| Crystal | Symmetry | Case | Functional | Electronic density of states near the Fermi level (within about 0.2 eV) [states/eV per atom] | Mean carrier speed at the Fermi energy [10⁵ m/s] | Strain energy per atom [meV atom⁻¹] | Shear stress [GPa] |
|---|---|---|---|---|---|---|---|
| CHfNTi | No. 160 | strained +0.75% in shear between [1-100] and [0001] | WC | 0.298 | 6.683 | 0.395 | 1.506 |